Simulation summary

Task: estimate the r2SCAN shifted to the HSE06 gap result for monoclinic Ca3Cu3(AsO4)4 [P21/c, #14].
Answer: threshold energy for direct absorption of 1 per micrometer 4.09 eV, calculated onset energy in excess of the band gap Eg 0.08 eV, threshold energy for direct absorption of 10 per micrometer 4.13 eV, direct-transition absorption coefficient α(589 nm) 0.00 per μm and limiting efficiency of a 0.5-micrometre-thick solar cell based on the direct absorption spectrum 0.0 %

Q: What does r2SCAN+U+rVV10 give for Rb3LiMn2Br8 [P-3m1]?
A: The magnitude of the Mn quadrupole coupling constant is 26.5 MHz and the highest-frequency Mn NQR line is 7.95 MHz.

Q: What does r2SCAN meta-GGA give for rhombohedral NdCo12B6 [R-3m, #166]?
A: The 5d-projected electron count per Nd site in the occupied bands is 2.2, the normalized first moment of the occupied Nd 5d projected density of states about EF is -2.98 eV, the 3d-projected electron count per Co site in the occupied bands is 7.8, the normalized first moment of the occupied Co 3d projected density of states about EF is -2.30 eV, the 2p-projected electron count per B site in the occupied bands is 2.7 and the normalized first moment of the occupied B 2p projected density of states about EF is -4.35 eV.

Q: What does r2SCAN meta-GGA give for orthorhombic RbFeTiS3 [Cmcm, #63]?
A: The 3p-projected electron count per S site in the occupied bands is 4.8 and the normalized first moment of the occupied S 3p projected density of states about the VBM is -4.00 eV.

Task: estimate the r2SCAN meta-GGA result for tetragonal BaY2F8 (BYF) [I-42m, #121].
Answer: me* 0.57 m₀

Q: What does r2SCAN+U give for triclinic Mn3Ti3Sb2O16 [P1, #1]?
A: The formation energy per atom is -2.27 eV/atom.

Q: What does r2SCAN meta-GGA give for hexagonal CaY2Al6 [P6/mmm, #191]?
A: The cell volume per atom is 21.4 A^3/atom.

Task: estimate the r2SCAN meta-GGA result for La2Rh2AuSi3 [Amm2].
Answer: ρλ figure of merit along the worst transport axis 21.1 ×10⁻¹⁶ Ω m²

Q: What does r2SCAN+rVV10 shifted to the HSE06 gap give for triclinic C16H16ClNO2 [P-1, #2]?
A: The RI (λ = 589 nm, close to the ac-plane normal) is 1.62, the refractive index at 589 nm for light polarized at 14° to a is 1.83 and the refractive index at 12° from [001] at a wavelength of 589 nm is 2.08.

Q: What does r2SCAN meta-GGA give for monoclinic Sc6ZnP2S3 [C2/m, #12]?
A: The cell volume per atom is 18.5 A^3/atom.

Q: What does r2SCAN meta-GGA give for tetragonal Ti2Ni2InSb [I-42d, #122]?
A: The G-modulus is 73.0 GPa, the Young modulus is 185 GPa, the Poisson's ratio (μ) is 0.27, the density is 7.26 g/cc, the bulk modulus −V(∂P/∂V) is 134 GPa and the universal anisotropy factor AU is 0.02.

Q: What does r2SCAN meta-GGA give for tetragonal Ba2YbTaO6 [I4/m, #87]?
A: The effective mass of conduction electrons within the a–b plane is 13 m₀ and the electron effective mass along the c axis is 13 m₀.

Q: What does r2SCAN+rVV10 give for monoclinic C18H12CuN2O2 [P21/c, #14]?
A: The me* is 26.00 m₀.

Task: estimate the r2SCAN meta-GGA result for orthorhombic Ti4PdCu [Cmmm, #65].
Answer: ε1 at 633 nm -3.6 and imaginary part of the relative permittivity at 633 nm 28

Q: What does r2SCAN meta-GGA give for monoclinic La3Ir2Zn4 [C2/m, #12]?
A: The 3d-projected electron count per Zn site in the occupied bands is 9.9 and the normalized first moment of the occupied Zn 3d projected density of states about EF is -7.43 eV.

Task: estimate the r2SCAN meta-GGA result for Y5RuRh4 [P4/mmm].
Answer: ruthenium electric field gradient (Vzz) 2.80 ×10²¹ V/m², asymmetry parameter η of the Ru EFG tensor 0.00, magnitude of the Ru quadrupole coupling constant 31.1 MHz and highest-frequency Ru NQR line 9.33 MHz